Simulation summary

[DFT (r2SCAN)] Y6Cu2Al [Immm]: imaginary part of the dielectric constant due to interband transitions at 3 eV = 9.4, imaginary part of the dielectric constant due to interband transitions at 5 eV = 5.0
[DFT (r2SCAN)] La2Al7 [P-3m1]: imaginary part of the dielectric constant due to interband transitions at 3 eV = 18, imaginary part of the dielectric constant due to interband transitions at 5 eV = 5.6
[DFT (r2SCAN)] MgCu₄Zn₂ intermetallic [I4/mmm]: imaginary part of the dielectric constant due to interband transitions at 0.5 eV = 66, imaginary part of the dielectric constant due to interband transitions at 0.75 eV = 56, imaginary part of the dielectric constant due to interband transitions at 1 eV = 57, imaginary part of the dielectric constant due to interband transitions at 1.25 eV = 30, imaginary part of the dielectric constant due to interband transitions at 1.5 eV = 26, imaginary part of the dielectric constant due to interband transitions at 2 eV = 15
[DFT (r2SCAN)] Pd₄Sr₂Ge₃Si [P4̄m2]: imaginary part of the dielectric constant due to interband transitions at 3 eV = 4.3, imaginary part of the dielectric constant due to interband transitions at 5 eV = 6.6